Calculated properties

According to DD-PBE0 on HSE06 geometries, B on Si's site next to interstitial Cu in alpha-quartz SiO2 in P3221 (charge -1, spin 1/2, about C2 symmetry, nucleus: Si with 4 O at 1.65 to 1.71 Å and 1 Cu at 2.34 Å, 2.34 Å from the atom with the most spin) (remark: this charge is never the stable one) has a N↑ − N↓ in the atom's Voronoi cell of 0.248 electrons.

At the DD-PBE0 on HSE06 geometries level, Ge on Si's site next to O on N's site in beta-Si3N4 in P63/m (charge 0, spin 1/2, on the N site with 3 Si at a mean 1.73 Å, about Cs symmetry, nucleus: Si with 4 N at 1.71 to 1.76 Å, 2.78 Å from the atom with the most spin, mean of 2 alike) (remark: this charge is never the stable one) shows a N↑ − N↓ in the atom's Voronoi cell of 0.002 electrons.

According to DD-PBE0 on HSE06 geometries, a defect pair of a C dopant on an O site and a C dopant on an O site in monoclinic HfO₂ in No. 14 (charge +1, spin 1/2, on the O site with 3 Hf at a mean 2.08 Å and the O site with 3 Hf at a mean 2.08 Å, about C1 symmetry, nucleus: Hf with 5 O at 2.08 to 2.18 Å and 2 C at 2.22 to 2.29 Å, 2.29 Å from the atom with the most spin) has a N↑ − N↓ in the atom's Voronoi cell of 0.167 electrons.

At the r2SCAN on HSE06 geometries level, substitutional Au in c-Si (charge 0, spin 1/2, about C1 symmetry, nucleus: Si with 3 Si at 2.33 to 2.36 Å and 1 Au at 2.44 Å, with the most spin) (remark: not the lowest state that a search found; the ground state is unsure) shows a N↑ − N↓ in the atom's Voronoi cell of 0.201 electrons.

At the DD-PBE0 on HSE06 geometries level, a Cu dopant on a Si site in zincblende SiGe (an ordered alloy, charge 0, spin 1/2, about Cs symmetry, nucleus: Si with 4 Ge at 2.40 to 2.41 Å, 2.4 Å from the atom with the most spin) (remark: not the lowest state that a search found; not HSE06's ground state; probably depends on the cell's size; a mean over unlike nuclei or directions; sensitive to the k-mesh) shows a N↑ − N↓ in the atom's Voronoi cell of 0.034 electrons.

According to r2SCAN on HSE06 geometries, a vacant Si site in 4H-SiC (4H polytype, charge -3, spin 1/2, on the quasi-cubic site of Si, about Cs symmetry, nucleus: Si with 4 C at 1.83 to 1.91 Å, 1.83 Å from the atom with the most spin, mean of 2 alike) has a N↑ − N↓ in the atom's Voronoi cell of 0.003 electrons.

At the DFT-HSE06 level, a Mg dopant on a Sn site in tetragonal rutile SnO₂ (charge +1, spin 3/2, about Cs symmetry, nucleus: Sn with 6 O at 2.02 to 2.08 Å, 3.61 Å from the atom with the most spin, mean of 2 alike) (remark: a lower, rearranged state exists; the ground state is unsure) shows a N↑ − N↓ in the atom's Voronoi cell of -0.001 electrons and a Nd↑ − Nd↓ in the atom's PAW sphere of 0.001 electrons.

At the PBEsol on HSE06 geometries level, Sb on Hf's site in HfZrO4 in Pc (polar orthorhombic phase, Hf and Zr in alternate (001) planes, charge -2, spin 1/2, about C1 symmetry, nucleus: Zr with 7 O at 2.08 to 2.29 Å, 3.33 Å from the atom with the most spin) (remark: this charge is never the stable one; a lower, rearranged state exists) shows a N↑ − N↓ in the atom's Voronoi cell of 0.227 electrons.

According to PBEsol on HSE06 geometries, a W dopant on a Ti site in rutile TiO₂ (charge +1, spin 1/2, about D2h symmetry, nucleus: Ti with 6 O at 1.93 to 1.99 Å, 2.98 Å from the atom with the most spin, mean of 2 alike) has a N↑ − N↓ in the atom's Voronoi cell of 0.078 electrons.

According to DFT-HSE06, a defect pair of an O antisite on the N site and a vacant Si site in sinoite (Si₂N₂O) (charge -2, spin 1/2, about C1 symmetry, nucleus: Si with 1 O at 1.63 Å and 3 N at 1.66 to 1.73 Å, 1.66 Å from the atom with the most spin) has a N↑ − N↓ in the atom's Voronoi cell of 0.008 electrons, a l = 0 projected spin population in the atom's PAW sphere of -0.003 electrons, a p-orbital spin population in the atom's PAW sphere of -0.004 electrons and a Nd↑ − Nd↓ in the atom's PAW sphere of 0.009 electrons.

According to DD-PBE0 on HSE06 geometries, a gallium–phosphorus divacancy in zincblende GaP (charge +2, spin 1, about Cs symmetry, nucleus: P with 3 Ga at 2.35 to 2.36 Å, 3.67 Å from the atom with the most spin, mean of 2 alike) has a N↑ − N↓ in the atom's Voronoi cell of 0.385 electrons.

According to DD-PBE0 on HSE06 geometries, a vacant Ga site in ZB GaAs (charge -1, spin 1, about C3v symmetry, nucleus: Ga with 4 As at 2.46 to 2.48 Å, 2.46 Å from the atom with the most spin, mean of 6 alike) (remark: probably depends on the cell's size) has a N↑ − N↓ in the atom's Voronoi cell of 0.024 electrons.